Simulation summary

Formula  Symmetry  Case  Method  Remark  Result
orthorhombic KH2I  #59  -  rVV10  doubtful  electron band mass 0.44 m_e
Hf4AlN2Te  P-6m2  -  HSE06 hybrid DFT  -  theoretical band gap Eg 0.00 eV
trigonal barium strontium arsenide (BaSr2As2)  #164  -  r2SCAN meta-GGA  doubtful: two programs disagree under PBEsol  cell volume per atom 36.6 A^3/atom
In5AlN3P3  P3m1  +1.8% shear strain between [0001] and [1-100]  DFT (PBEsol)  without LO-TO splitting  highest phonon wavenumber at q = 0 (without LO–TO splitting) 676 cm-1
tetragonal Al2CO  #115  biaxially strained by -1% in the (001) plane  r2SCAN meta-GGA  -  εzz (z normal to the (001) plane) 1.397 %
hexagonal intermetallic Mg6InSn  #187  -  MACE-MPA-0 (machine-learned potential)  -  cell volume per atom 22.8 A^3/atom
tetragonal Al3NP2  #115  uniaxially strained by +1.5% along [001]  DFT (PBEsol)  -  cell volume per atom 16.5 A^3/atom
orthorhombic cesium lithium bismuth antimonide (Cs2Li4BiSb)  #25  -  r2SCAN meta-GGA  -  Γ-point frequency of the computational cell's topmost phonon branch 389.8 cm-1; alloy formation enthalpy from the Pmmn parent compounds CsLi2Sb and CsLi2Bi 0.759 meV per atom